DFT results

Calculations on PdSnBiSb (Pm, No. 6) with GGA-PBEsol yield a calculated bandgap of 0.0 eV.